Calculated properties

Task: estimate the PBE+D3 result for a 2D sheet of GeSSe (P2/m, no. 10) (4L).
Answer: workfunction 5.48 eV

Q: What does DFT-PBEsol give for lithium cadmium bromide (Li<sub>6</sub>CdBr<sub>8</sub>) (Fm-3m, no. 225)?
A: The average high-frequency dielectric constant is 3.728.